unsupported 4-cation-layer (111) slab cleaved from ferroelectric o-HfO2 (Pca21), polar axis along c, clean surfaces / one-shot HSE06 on r2SCAN+rVV10 orbitals and geometries (remark: not checked against measurements; the k-mesh can miss a band edge) / ionization potential (IP) on the positive-polarization side 6.24 eV / ionization potential (IP) of the negative polar face 8.00 eV / Eea (positively polarised face) 1.78 eV / electron affinity E_vac − EC on the side with negative bound polarization charge 3.54 eV / calculated band-gap energy (counting any surface states) 4.5 eV
unsupported 6-cation-layer (001) slab cleaved from ferroelectric o-Hf0.5Zr0.5O2 (Pca21), polar axis c, Hf and Zr in alternate planes, at +1.5% biaxial strain, bare, faces named by its polarization as cut / HSE06 on r2SCAN+rVV10 geometries (remark: not checked against measurements; the film left that phase as it relaxed, and what it became depends on the search; the k-mesh can miss a band edge) / ionization potential (IP) on the positive-polarization side 8.31 eV / ionization potential (IP) of the negative polar face 8.31 eV / Eea (positively polarised face) 3.21 eV / electron affinity E_vac − EC on the side with negative bound polarization charge 3.21 eV / calculated band-gap energy (counting any surface states) 5.1 eV
t-ZrO2 (101) slab in vacuum (P42/nmc, 5 cation layers), 3.6 x 3.6 x 5.2 Å reference cell for hkl, uncovered surfaces / r2SCAN+rVV10 (remark: not checked against measurements; the k-mesh can miss a band edge) / mean ionization potential (IP) of the top and bottom surfaces 7.15 eV / Eea averaged over the two sides 2.92 eV / calculated band-gap energy (counting any surface states) 4.2 eV